Calculated properties

At the PBE0-D3(BJ) on r2SCAN+rVV10 geometries level, the reaction Ta-O + CH3OH → Ta-OCH3 + H-O of one molecule with one Ta-O bond in Ta₂O₅ in non-crystalline form (at one 1.97 Å bond picked for a low transition state and for a low product, with the attacked Ta bonded to 6 O, and the leaving O to 2 Ta at an angle of 171° to the bond) (remark: the same calculation in r2SCAN+rVV10 missed its lab check on reaction energies; a learned potential made the glass; other bonds change too; the search is unsure in glasses with a metal; the attacked bond doesn't fully break) shows an E(product) − E(empty glass) − E(free molecule) of -0.65 eV. At the r2SCAN+rVV10//rev-vdW-DF2 level, bond scission in Ta(CH₃)₂(NH)* to give Ta(CH₃)₂* and NH* on the N-terminated ε-TaN(10-11) slab (remark: this method puts whole depositions too far uphill) shows a ΔE_r (each adsorbed species calculated separately) of 0.54 eV. According to rev-vdW-DF2 on r2SCAN+rVV10 geometries, the reaction Si-O + HBr → Si-Br + H-O of one molecule with one Si-O bond in La₂Si₂O₇ in non-crystalline form (at one 1.7 Å bond picked for a low product, with the attacked Si bonded to 4 O, and the leaving O to 2 Si at an angle of 140° to the bond) (remark: the same calculation in r2SCAN+rVV10 missed its lab check on reaction energies; a learned potential made the glass; other bonds change too; the search is unsure in glasses with a metal; the molecule splits at another bond first) has an E(product) − E(empty glass) − E(free molecule) of -0.48 eV. According to PBE0-D3(BJ) on r2SCAN+rVV10 geometries, the reaction In-O + H2 → In-H + H-O of one molecule with one In-O bond in InGaZnO₄ in non-crystalline form (at one 2.26 Å bond picked as typical, with the attacked In bonded to 6 O, and the leaving O to 2 Zn and 2 In at angles of 90°, 99° and 132° to the bond) (remark: the same calculation in r2SCAN+rVV10 missed its lab check on reaction energies; a learned potential made the glass; other bonds change too; the search is unsure in glasses with a metal; reducing the cations instead may be far more favourable) has an E(product) − E(empty glass) − E(free molecule) of 0.94 eV. At the r2SCAN+rVV10//rev-vdW-DF2 level, the dissociation of adsorbed CH₃CH(CH₃)NCHCHNC(CH₃)CH₃ into adsorbed CH₃C(CH₃)NCHCH and CH₃CH(CH₃)N on the Al-terminated Ni₂Al₃(10-11) surface (remark: not checked against measurements) shows a ΔE_r (each adsorbed species calculated separately) of -0.57 eV. At the r2SCAN on r2SCAN+rVV10 geometries level, the reaction La-O + HF → La-F + H-O of one molecule with one La-O bond in La₂Hf₂O₇ in non-crystalline form (at one 2.39 Å bond picked for a low transition state, with the attacked La bonded to 8 O, and the leaving O to 1 Hf and 2 La at angles of 100° and 115° to the bond) (remark: the same calculation in r2SCAN+rVV10 missed its lab check on reaction energies; a learned potential made the glass; other bonds change too; the search is unsure in glasses with a metal; the molecule falls apart with no barrier; the attacked bond doesn't fully break; the energy may include a settling of the glass) shows an E(product) − E(empty glass) − E(free molecule) of -1.27 eV. According to RPBE//rev-vdW-DF2, the surface reaction HCOOH(ads) → CHOH(ads) + O(ads) on Cp-covered Mo(321) (2.4 Cp nm⁻²) (1.67 nm² cell) (remark: not checked against measurements; the layer has a lower arrangement that the search missed) has a ΔE_r (each adsorbed species calculated separately) of -1.08 eV. At the RPBE//r2SCAN+rVV10 level, the etch step COF2(g) → COF (on 1 La and 1 O) + F (on 3 La), with the surface's La-O formed (COF2 breaking its C-F bond) on bare hexagonal La₂O₃(0001) (1.20 nm² cell) (remark: not checked against measurements) shows a product energy relative to the separated reactants of -1.66 eV. According to HSE06-D3(BJ)//r2SCAN+rVV10, the etch step (*Cl)(*SbCl)GaCl2 → the surface without it + GaCl3(g) (GaCl3 leaving; once the site has reacted with 3 Cl2) on unpassivated GaSb(110) surface (1.58 nm² cell) (remark: not checked against measurements; it's only for a move to another site; other bonds change too) has a ΔE_rxn before desorption of the products of -1.17 eV. At the r2SCAN+rVV10//rev-vdW-DF2 level, Ir(CH₂CHCH₂)(CO)₂* → Ir(CO)₂* + CH₂CHCH₂* on Ir(100) (remark: this method puts whole depositions too far uphill) shows a ΔE_r (each adsorbed species calculated separately) of -0.35 eV. According to r2SCAN+rVV10//rev-vdW-DF2, the surface step Al(CH₃)₃Cl* + Cu* → Al(CH₃)₂Cl* + Cu(CH₃)* on the Al/Cu-terminated (101) surface of θ-CuAl₂ (remark: this method puts whole depositions too far uphill) has a ΔE_r (each adsorbed species calculated separately) of -0.72 eV. At the r2SCAN+rVV10//rev-vdW-DF2 level, the reaction Al(dmap)(CH3)2* → Al(dmap)(CH3)* + CH3* on Al/Cu-terminated η2-CuAl(001) (axes b < c < a) (dmap: 1-dimethylamino-2-propoxide) (remark: this method puts whole depositions too far uphill) shows a ΔE_r (each adsorbed species calculated separately) of -0.02 eV. According to HSE06-D3(BJ)//r2SCAN+rVV10, the reaction OH* + H* → O* + H2(g) (elimination from an adsorbed fragment; the group's H leaves with the other site's H, and its O atom bonds to that site) at two bonded surface atoms (Ga-OH and N-H) on GaN (10-10) surface, otherwise clean (1.32 nm² cell) (remark: not checked against measurements) has an E_rxn to fully separated products of 4.68 eV, an energy of reaction to the adsorbed products (desorption not included) of 4.47 eV and a desorption energy E_des (gaseous product) of 0.20 eV. According to r2SCAN+rVV10//rev-vdW-DF2, the reaction Zr(C2H5)Cp2Cl* → ZrCp2Cl* + C2H5* on Al-terminated D023-ZrAl3(110) (remark: this method puts whole depositions too far uphill) has a ΔE_r (each adsorbed species calculated separately) of -0.61 eV. According to optB88-vdW//rev-vdW-DF2, the step NH₃* + Br* → NH₂* + HBr* on tetragonal MoSi₂(110) terminated by Mo/Si (remark: not checked against measurements) has a ΔE_r (each adsorbed species calculated separately) of 1.36 eV. According to rev-vdW-DF2//r2SCAN+rVV10, the etch step (*N)SiF3 + HF(g) → *NH + SiF4(g) (HF breaking the last Si-N back bond, with a neighbouring group of the surface as the proton's relay; once the site has reacted with 2 HF) on amorphous Si₃N₄ surface terminated with 4.3 NH₂ and 4.3 NH per nm² (at the Si that starts bonded to F at 1.58, F at 1.58, F at 1.58 and N at 1.67 Å, whose 1.67 Å bond breaks, 1.16 nm² cell) (remark: not checked against measurements; its edge-sharing tetrahedra may be unusually reactive; one patch of a glass that a learned potential made; one site of one small amorphous model; the surface is metastable, as it has a lower form) has a ΔE (separated reactants → separated products) of 0.07 eV.